Computed values

Compound; Symmetry; Case; Functional; Remark; Result
Pt2Ni2SiGe3; Pm; +1% biaxial strain parallel to (001); MACE-MPA-0 (machine-learned potential); -; "energy relative to the unstrained cell 1.780 meV/atom; mean in-plane stress, positive in tension 1.901 GPa"
PtNiGe2; Pmc21; +2.4% biaxial strain in the (001) plane; DFT (PBEsol); doubtful; energy relative to the unstrained cell 9.336 meV/atom
Cr3Fe3Ni2C2; P-4m2; -0.8% uniaxial strain along [110]; PET-OMat-S (machine-learned potential); -; "energy relative to the unstrained cell 0.417 meV/atom; uniaxial stress, positive in tension -1.641 GPa"
V2HfSi; Fm-3m; uniaxial strain ε = +1% along [001]; MACE-MPA-0 (machine-learned potential); -; "energy relative to the unstrained cell 0.201 meV/atom; uniaxial stress, positive in tension 0.416 GPa"
FePtNi6; Pmm2; +1.5% biaxial strain in the (001) plane, other dimensions held; PET-OMat-S (machine-learned potential); -; "energy relative to the unstrained cell 6.882 meV/atom; mean in-plane stress, positive in tension 6.155 GPa"
HfTiO4; Pmmm; under +4.5% shear between [100] and [010]; PET-MAD-S 1.6 (machine-learned potential); -; "energy relative to the unstrained cell 8.313 meV/atom; shear stress 5.130 GPa"
CoAl3; Pm-3m; uniaxial strain ε = -3% along [111]; MEAM (force field); -; "energy relative to the unstrained cell 6.784 meV/atom; uniaxial stress, positive in tension -5.179 GPa"
CaCuP; P63/mmc; uniaxial strain ε = -1.5% along [0001]; PET-OMAD-S (machine-learned potential); -; "energy relative to the unstrained cell 1.062 meV/atom; uniaxial stress, positive in tension -1.274 GPa"
zinc-blende AlP; F-43m; +1.5% shear strain between [110] and [001]; PBE0; doubtful: it includes the strain energy of another functional's geometry; energy relative to the unstrained cell 0.995 meV/atom
tetragonal CsO2; I4/mmm; -2% biaxial strain in the (001) plane; SevenNet-l3i5 (machine-learned potential); -; "energy relative to the unstrained cell 2.970 meV/atom; mean in-plane stress, positive in tension -1.030 GPa"
Ga8Se5S3; Cm; -1.2% biaxial strain parallel to (100); PBE+D3(BJ); -; "energy relative to the unstrained cell 2.834 meV/atom; mean in-plane stress, positive in tension -1.492 GPa"
InSe; I4/mcm; uniaxial strain ε = -2% along [001]; MACE-MPA-0 (machine-learned potential); -; "energy relative to the unstrained cell 2.175 meV/atom; uniaxial stress, positive in tension -1.172 GPa"
C; Fd-3m; -0.5% biaxial strain in the (001) plane; PET-OMat-S (machine-learned potential); -; "energy relative to the unstrained cell 1.077 meV/atom; mean in-plane stress, positive in tension -5.850 GPa"
Mg2SiO4; P-3m1; +3% biaxial strain in the (10-10) plane; r²SCAN+D3(BJ); -; "energy relative to the unstrained cell 15.99 meV/atom; mean in-plane stress, positive in tension 7.993 GPa"
Ti8Al4CN3; P2/m; +1% biaxial strain parallel to (001); DFT (PBE); -; "energy relative to the unstrained cell 2.524 meV/atom; mean in-plane stress, positive in tension 3.111 GPa"
Ba3TiO5; I4/mcm; -0.5% biaxial strain in the (110) plane; rigid-ion Morse (force field); -; "energy relative to the unstrained cell 0.323 meV/atom; mean in-plane stress, positive in tension -0.583 GPa"